excess Zr atom in non-crystalline TiN, geometry-optimized from the largest cavities, site average by PBEsol on r2SCAN geometries (remark: the same calculation in r2SCAN missed its lab check; a learned potential made the glass; an estimate, as the glass settled further at some sites; single hops understate the barrier to diffusion) => solution energy at the saddle point of the lowest-barrier hop, relative to bulk Zr 0.21 eV